First-principles data

Formula & Space group & Functional & Result \\
\hline
NiSr₂TeO₆ & #87 & r²SCAN+U & distance to the next valence band of its spin 0.00 eV \\
CoAcSr₂O₅ & #140 & r²SCAN+U shifted to the HSE06 gap & calculated onset above band gap 0.56 eV; onset of direct absorption at 10 per μm 3.57 eV; direct absorption at 589 nm 0.00 per μm; efficiency of an ideal solar cell 0.5 μm thick by direct absorption 3.8 % \\
Pt₈Rh₃Ni₂ & #2 & r²SCAN & electrons per atom (filled shells, Ni 3d) 8.7; band centre from the Fermi level (filled shells, Ni 3d) -2.24 eV; electrons per atom (filled shells, Rh 4d) 8.2; band centre from the Fermi level (filled shells, Rh 4d) -2.76 eV; electrons per atom (filled shells, Pt 5d) 8.9; band centre from the Fermi level (filled shells, Pt 5d) -3.64 eV \\
La₃C₂Br₃ & #20 & HSE06 & calculated band gap 0.00 eV \\